Simulation summary

DFT (r2SCAN) gives hexagonal Y2PbB2 [P-6m2] a maximum atomic magnetic moment μ_max of 0.07 μ_B, a Js of 0.05 T, a magnitude of the spin polarization at the Fermi level of 11 % and an E(lowest non-FM order) − E(FM) of 6 meV per magnetic atom.

r2SCAN+U gives orthorhombic FeOCl [Imm2] a maximum atomic magnetic moment μ_max of 3.80 μ_B, a Js of 0.00 T and an E(lowest non-FM order) − E(FM) of -188 meV per magnetic atom.

r2SCAN+rVV10 predicts that hexagonal CsRuO3 [P63/mmc] has a maximum atomic magnetic moment μ_max of 1.63 μ_B and a Js of 0.39 T.

DFT (r2SCAN) gives tetragonal U2GeN2 [I4/mmm] (remark: the magnetic order is undecided) a maximum atomic magnetic moment μ_max of 1.25 μ_B, a Js of 0.00 T, a magnitude of the spin polarization at the Fermi level of 0.0 % and an E(lowest non-FM order) − E(FM) of -1 meV per magnetic atom.